DFT results

r²SCAN+rVV10 run on (3-aminopropyl)triethoxysilane adsorbed on hydroxylated monoclinic ZrO2(-111), with 4.5 bridging OH per nm², molecular adsorbate, areal density 0.75 nm⁻² (remark: a bond of the surface opens) finished: surface deformation energy = 0.44 eV, adsorbate preparation energy = 0.11 eV, adsorbate-slab interaction energy, excluding deformation energies = -2.71 eV, adsorption energy contribution from nonlocal vdW correlation = -0.69 eV
r²SCAN+rVV10 run on trisilylamine adsorbed on bare β-Ga2O3(010), molecular adsorbate, areal density 0.73 nm⁻² (remark: the surface is metastable, as it has a lower form; at best metastable, as a reacted form is lower in r2SCAN+rVV10) finished: surface deformation energy = 1.48 eV, adsorbate preparation energy = 2.60 eV, adsorbate-slab interaction energy, excluding deformation energies = -6.27 eV, adsorption energy contribution from nonlocal vdW correlation = -0.54 eV
r²SCAN+rVV10 run on Si(OEt)4 adsorbed on Si(100)-(2×1), with one H on each dimer atom, molecular adsorbate, areal density 0.85 nm⁻² finished: surface deformation energy = 0.00 eV, adsorbate preparation energy = 0.02 eV, adsorbate-slab interaction energy, excluding deformation energies = -0.55 eV, adsorption energy contribution from nonlocal vdW correlation = -0.46 eV
r²SCAN+rVV10 run on SiH2(NHtBu)2 adsorbed on bare TiN(100), molecular adsorbate, areal density 0.56 nm⁻² finished: surface deformation energy = 0.44 eV, adsorbate preparation energy = 2.52 eV, adsorbate-slab interaction energy, excluding deformation energies = -5.44 eV, adsorption energy contribution from nonlocal vdW correlation = -0.93 eV
r²SCAN+rVV10 run on CHF3 adsorbate on clean α-quartz SiO2(0001), siloxane-terminated, molecular adsorbate, areal density 0.70 nm⁻² finished: surface deformation energy = 0.00 eV, adsorbate preparation energy = 0.00 eV, adsorbate-slab interaction energy, excluding deformation energies = -0.26 eV, adsorption energy contribution from nonlocal vdW correlation = -0.14 eV, ΔE_ZPE on adsorption = 0.02 eV, ω_max of the adsorbate (harmonic) = 3149 1/cm
r²SCAN+rVV10 run on Si2H6 on clean anatase TiO2(101), molecular adsorbate, areal density 0.86 nm⁻² (remark: at best metastable, as a reacted form is lower in r2SCAN+rVV10) finished: surface deformation energy = 0.03 eV, adsorbate preparation energy = 0.02 eV, adsorbate-slab interaction energy, excluding deformation energies = -0.63 eV, adsorption energy contribution from nonlocal vdW correlation = -0.27 eV
r²SCAN+rVV10 run on SiMe3Cl adsorbed on bare Pt(111), coverage 0.94 per nm², intact (remark: at best metastable, as a reacted form is lower in r2SCAN+rVV10) finished: surface deformation energy = 0.03 eV, adsorbate preparation energy = 0.05 eV, adsorbate-slab interaction energy, excluding deformation energies = -0.88 eV, adsorption energy contribution from nonlocal vdW correlation = -0.50 eV
r²SCAN+rVV10 run on HBr on the bare (001) surface of TiSi2 in the C54 structure, molecular adsorbate, areal density 0.64 nm⁻² (remark: the thin slab distorts; the surface is metastable, as it has a lower form; at best metastable, as a reacted form is lower in r2SCAN+rVV10) finished: surface deformation energy = 0.02 eV, adsorbate preparation energy = 0.00 eV, adsorbate-slab interaction energy, excluding deformation energies = -0.61 eV, adsorption energy contribution from nonlocal vdW correlation = -0.17 eV, ΔE_ZPE on adsorption = 0.03 eV, ω_max of the adsorbate (harmonic) = 2420 1/cm
r²SCAN+rVV10 run on HO2 on hydroxylated α-Al2O3(0001) with 15.3 bridging OH per nm², molecular adsorbate, areal density 0.73 nm⁻² finished: surface deformation energy = 0.14 eV, adsorbate preparation energy = 0.13 eV, adsorbate-slab interaction energy, excluding deformation energies = -1.25 eV, adsorption energy contribution from nonlocal vdW correlation = -0.12 eV, ΔE_ZPE on adsorption = 0.05 eV, ω_max of the adsorbate (harmonic) = 2255 1/cm
r²SCAN+rVV10 run on AlMe3 adsorbed on amorphous Si2N2O with 1.7 NH2, 3.4 OH and 3.4 NH per nm², coverage 0.85 per nm², intact (remark: one small patch, and a learned potential made the glass; the surface is metastable, as it has a lower form) finished: surface deformation energy = 0.37 eV, adsorbate preparation energy = 0.34 eV, adsorbate-slab interaction energy, excluding deformation energies = -2.14 eV, adsorption energy contribution from nonlocal vdW correlation = -0.36 eV
r²SCAN+rVV10 run on atomic O adsorbed on aminated monoclinic HfO2(001), with 3.8 bridging NH2 and 3.8 bridging OH per nm², at an adsorbate coverage of 0.95 per square nanometre (remark: the surface is metastable, as it has a lower form; at best metastable, as a reacted form is lower in r2SCAN+rVV10; a bond of the surface opens) finished: surface deformation energy = 1.03 eV, adsorbate-slab interaction energy, excluding deformation energies = -4.12 eV, adsorption energy contribution from nonlocal vdW correlation = -0.07 eV, ΔE_ZPE on adsorption = 0.10 eV, ω_max of the adsorbate (harmonic) = 1053 1/cm
r²SCAN+rVV10 run on SiHCl3 on θ-TaN(0001), clean Ta-terminated slab, molecular adsorbate, areal density 1.12 nm⁻² (remark: the surface is metastable, as it has a lower form; at best metastable, as a reacted form is lower in r2SCAN+rVV10) finished: surface deformation energy = 0.11 eV, adsorbate preparation energy = 0.01 eV, adsorbate-slab interaction energy, excluding deformation energies = -0.86 eV, adsorption energy contribution from nonlocal vdW correlation = -0.52 eV, ΔE_ZPE on adsorption = 0.00 eV, ω_max of the adsorbate (harmonic) = 2260 1/cm
r²SCAN+rVV10 run on HfF4 on NH2/NH-covered amorphous Si3N4 (4.3 and 4.3 per nm², respectively), molecular adsorbate, areal density 0.86 nm⁻² (remark: one small patch, and a learned potential made the glass; the surface is metastable, as it has a lower form) finished: surface deformation energy = 0.52 eV, adsorbate preparation energy = 1.23 eV, adsorbate-slab interaction energy, excluding deformation energies = -3.95 eV, adsorption energy contribution from nonlocal vdW correlation = -0.33 eV, ΔE_ZPE on adsorption = 0.02 eV, ω_max of the adsorbate (harmonic) = 638 1/cm
r²SCAN+rVV10 run on MgCp2 adsorbed on Ru(0001), with a full layer of H in fcc hollows, molecular adsorbate, areal density 0.99 nm⁻² finished: surface deformation energy = 0.00 eV, adsorbate preparation energy = 0.00 eV, adsorbate-slab interaction energy, excluding deformation energies = -0.62 eV, adsorption energy contribution from nonlocal vdW correlation = -0.45 eV
r²SCAN+rVV10 run on AlMe2Cl adsorbed on fluorinated wurtzite ZnO(10-10), with 11.9 F per nm², molecular adsorbate, areal density 0.75 nm⁻² (remark: the surface is metastable, as it has a lower form; at best metastable, as a reacted form is lower in r2SCAN+rVV10; a bond of the surface opens) finished: surface deformation energy = 1.63 eV, adsorbate preparation energy = 0.99 eV, adsorbate-slab interaction energy, excluding deformation energies = -4.67 eV, adsorption energy contribution from nonlocal vdW correlation = -0.40 eV
r²SCAN+rVV10 run on NH3 adsorbate on an unpassivated Si0.5Ge0.5(100) substrate, p(2×2) buckled-dimer reconstruction, molecular adsorbate, areal density 0.82 nm⁻² (remark: one random arrangement of the alloy) finished: surface deformation energy = 0.21 eV, adsorbate preparation energy = 0.01 eV, adsorbate-slab interaction energy, excluding deformation energies = -1.80 eV, adsorption energy contribution from nonlocal vdW correlation = -0.12 eV, ΔE_ZPE on adsorption = 0.13 eV, ω_max of the adsorbate (harmonic) = 3507 1/cm
r²SCAN+rVV10 run on SiMeCl3 adsorbed on bare Cu(111), coverage 1.14 per nm², intact (remark: at best metastable, as a reacted form is lower in r2SCAN+rVV10) finished: surface deformation energy = 0.01 eV, adsorbate preparation energy = 0.00 eV, adsorbate-slab interaction energy, excluding deformation energies = -0.53 eV, adsorption energy contribution from nonlocal vdW correlation = -0.39 eV
r²SCAN+rVV10 run on EtCOOH adsorbed on Co(0001), with a full layer of H in fcc hollows, molecular adsorbate, areal density 1.19 nm⁻² finished: surface deformation energy = 0.00 eV, adsorbate preparation energy = 0.00 eV, adsorbate-slab interaction energy, excluding deformation energies = -0.43 eV, adsorption energy contribution from nonlocal vdW correlation = -0.31 eV
r²SCAN+rVV10 run on RuCpEt(CO)2 adsorbed on 4H-SiC(0001), with one OH on each top Si atom, molecular adsorbate, areal density 1.02 nm⁻² (remark: an idealized termination) finished: surface deformation energy = 0.03 eV, adsorbate preparation energy = 0.01 eV, adsorbate-slab interaction energy, excluding deformation energies = -0.65 eV, adsorption energy contribution from nonlocal vdW correlation = -0.45 eV
r²SCAN+rVV10 run on TiCl4 on the AlN(0001) surface with 3/4 ML NH2 and 1/4 ML NH3 on the top Al atoms, molecular adsorbate, areal density 1.00 nm⁻² (remark: the slab has an unscreened polarization field) finished: surface deformation energy = 0.01 eV, adsorbate preparation energy = 0.01 eV, adsorbate-slab interaction energy, excluding deformation energies = -0.48 eV, adsorption energy contribution from nonlocal vdW correlation = -0.31 eV, ΔE_ZPE on adsorption = 0.01 eV, ω_max of the adsorbate (harmonic) = 498 1/cm
r²SCAN+rVV10 run on NH2 adsorption complex on an isolated two-dimensional WSe2 single layer, molecular adsorbate, areal density 0.66 nm⁻² finished: surface deformation energy = 0.00 eV, adsorbate preparation energy = 0.00 eV, adsorbate-slab interaction energy, excluding deformation energies = -0.20 eV, adsorption energy contribution from nonlocal vdW correlation = -0.10 eV, ΔE_ZPE on adsorption = 0.06 eV, ω_max of the adsorbate (harmonic) = 3448 1/cm